First-principles data

1. InAlP2 (P-4m2) with Mg on 12.5% of the In sites (1.4×10²¹ cm⁻³), ordered alloy, periodic array of neutral dopants, at the undoped r2SCAN lattice, no spin-orbit coupling: r²SCAN (remark: not checked against measurements) cell volume times rms matrix element of the dopant potential between valence states separated by 0.78 Å⁻¹ and lying 0.21 eV from the band edge 33 eV Å³
2. GaSb (space group F-43m) doped with 2.7×10²⁰ cm⁻³ Si occupying 1.56% of the Sb sublattice, periodic array of neutral dopants, at the undoped r2SCAN+rVV10 lattice, no spin-orbit coupling: LAK on r²SCAN geometries (remark: not checked against measurements) cell volume times rms matrix element of the dopant potential between valence states separated by 0.45 Å⁻¹ and lying 0.22 eV from the band edge 24 eV Å³
3. AlSb (F-43m) with C on 1.56% of the Sb sites (2.7×10²⁰ cm⁻³), periodic array of neutral dopants, at the undoped r2SCAN+rVV10 lattice, no spin-orbit coupling: TASK on r²SCAN geometries (remark: not checked against measurements) cell volume times rms matrix element of the dopant potential between valence states separated by 0.44 Å⁻¹ and lying 0.16 eV from the band edge 12 eV Å³
4. 2H-WS2 (P63/mmc) with Sb on 1% of the S sites (3.7×10²⁰ cm⁻³), bulk layered crystal, periodic array of neutral dopants, at the undoped r2SCAN+rVV10 lattice, no spin-orbit coupling: LAK on r²SCAN+rVV10 geometries (remark: not checked against measurements) cell volume times rms matrix element of the dopant potential between valence states separated by 0.46 Å⁻¹ and lying 0.34 eV from the band edge 73 eV Å³